DFT results

| Compound | Space group | Case | Functional | Result |
|---|---|---|---|---|
| GdOBr | P4/nmm | - | DFT (r2SCAN) | lowest zone-centre optic mode frequency (negative when imaginary) -181.6 cm-1 |
| Hf2ZrCaO7 | C2 | biaxially strained by +2% in the (001) plane, cell otherwise fixed | hybrid DFT (HSE06) | lowest zone-centre optic mode frequency (negative when imaginary) 74.27 cm-1 |
| HgNa2SiS4 | I-42m | ε_[110] = -4.5%, uniaxial | HISS | lowest zone-centre optic mode frequency (negative when imaginary) 44.86 cm-1 |
| Ga3Sr | R-3m | - | vdW-DF-cx | lowest zone-centre optic mode frequency (negative when imaginary) 69.55 cm-1 |
| Sn2GeSTe2 | P3m1 | at 4 GPa | DFT-PBEsol | lowest zone-centre optic mode frequency (negative when imaginary) 58.37 cm-1 |
| GaAl3N3As | Cm | at 4 GPa | SevenNet-0 (machine-learned potential) | lowest zone-centre optic mode frequency (negative when imaginary) 91.46 cm-1 |
| TlMgO6I | P312 | at 12 GPa | DFT (r2SCAN) | lowest zone-centre optic mode frequency (negative when imaginary) 81.02 cm-1 |
| Cs2K2OIBr | I4mm | on the lattice of Cs2Rb2OIBr | DFT-PBEsol | lowest zone-centre optic mode frequency (negative when imaginary) 29.47 cm-1; orientationally averaged electronic relative permittivity ε_r,∞ 2.920; long-wavelength index of refraction (isotropic average) 1.709 |
| Ca3Sn2Cu2As4 | P-3m1 | - | DFT (r2SCAN) | lowest zone-centre optic mode frequency (negative when imaginary) 31.10 cm-1 |
| InLiRb2F6 | Fm-3m | - | WC | lowest zone-centre optic mode frequency (negative when imaginary) 99.37 cm-1 |
| HgW8 | I4/mmm | uniaxially strained by +3.6% along [001], zero transverse strain | DFT-PBEsol | lowest zone-centre optic mode frequency (negative when imaginary) 63.23 cm-1 |
| MoTa2Nb | F-43m | - | HISS | lowest zone-centre optic mode frequency (negative when imaginary) 164.1 cm-1 |
| Zn3HgS4 | R3m | - | DFT-PBEsol | lowest zone-centre optic mode frequency (negative when imaginary) 29.22 cm-1 |
| PtSn2Se6 | R-3 | - | r2SCAN+D3(BJ) | lowest zone-centre optic mode frequency (negative when imaginary) 60.53 cm-1 |
| In2CdNi9 | P-3m1 | cell parameters taken from Pt9CdIn2 | DFT (r2SCAN) | lowest zone-centre optic mode frequency (negative when imaginary) -77.00 cm-1 |
| RbKO6 | C2/m | - | HSE03 | lowest zone-centre optic mode frequency (negative when imaginary) -75.06 cm-1 |
| 2H-SiGe | - | [11-20]–[0001] shear strain: +2.4% | Tersoff (force field) | lowest zone-centre optic mode frequency (negative when imaginary) 125.2 cm-1 |
| CB4Cl6O | R3m | at 3 GPa | PET-OMat-S+D3(BJ) (machine-learned potential) | lowest zone-centre optic mode frequency (negative when imaginary) 12.98 cm-1 |
| Cu2SrSiSe4 | I-42m | - | DFT (r2SCAN) | lowest zone-centre optic mode frequency (negative when imaginary) 43.60 cm-1 |
| CoCu5 | P4/mmm | +2.25% uniaxial strain along [001] | DFT (r2SCAN) | lowest zone-centre optic mode frequency (negative when imaginary) 83.29 cm-1 |
| Heusler NbCo2Al | Fm-3m | +4.5% shear strain between [001] and [110] | hybrid DFT (HSE06) | lowest zone-centre optic mode frequency (negative when imaginary) 195.3 cm-1 |
| GaAlNP | P3m1 | - | DFT-PBEsol | lowest zone-centre optic mode frequency (negative when imaginary) 66.00 cm-1 |
| AlPtHfLi | F-43m | - | PET-OMAD-S (machine-learned potential) | lowest zone-centre optic mode frequency (negative when imaginary) 146.6 cm-1; directionally averaged lattice thermal conductivity κ_L at 300 K 11.32 W m⁻¹ K⁻¹; orientation-averaged phonon thermal conductivity at 300 K for isotopically pure material 11.47 W m⁻¹ K⁻¹ |
| MgK2GeTe4 | I-42m | cell parameters taken from K2MgSnTe4 | DFT-PBEsol | lowest zone-centre optic mode frequency (negative when imaginary) 48.71 cm-1 |